Simulation summary

Formula & Symmetry & Method & Result \\
\hline
Al6Ba4O12Se & No. 217 & r2SCAN & volume 19 Å³ per atom \\
PrAgAl3 & I4mm & r2SCAN & S-wave velocity of the polycrystalline material 2.917 km s⁻¹; Debye temperature ΘD from the average sound velocity 351.4 K \\
Ta3SiC & No. 63 & r2SCAN & cell parameter a 3.316 Å; unit-cell parameter b 10.41 Å; c lattice constant 8.202 Å; calculated density 13.67 g cm⁻³; average nearest-neighbor distance 2.259 Å \\
Ag2CuAlSe4 (silver copper aluminum selenide) & No. 82 & mTASK & density of states within about 0.2 eV of the Fermi energy 0.757 states/eV per atom \\